DFT results

Task: estimate the TASK result for ordered LiMgSb₀.₅P₀.₅ (space group No. 99).
Answer: effective mass of electrons 0.71 m_e